First-principles data

formula & space group & system & method & remark & ΔE$_f$ [eV] \\
\hline
Ga$_3$AlN$_4$ & No. 156 & neutral nitrogen vacancy (VN) (site 2 of 4), in-plane strain: +3% biaxial, plane: (0001), cell size: 32 atoms, μ$_i$ = μ$_i$(pure element) & DFT-PBEsol & - & 3.5 \\
YRh3C & Pm-3m & neutral C vacancy, 40-atom cell, from the pure elements & DFT-PBEsol & - & -0.3 \\
fluorite-type NbH2 & Fm-3m & neutral Nb vacancy, 48-atom cell, Nb-rich & DFT (LDA) & doubtful: it includes the strain energy of another functional's geometry & 2.2 \\
HfSnO$_4$ & No. 65 & neutral tin vacancy (VSn), +1.6% biaxial strain in the (100) plane ({110} in the parent tetragonal cell), 24-atom supercell, referenced to the pure elements & SCAN & doubtful: it includes the strain energy of another functional's geometry & 11.7 \\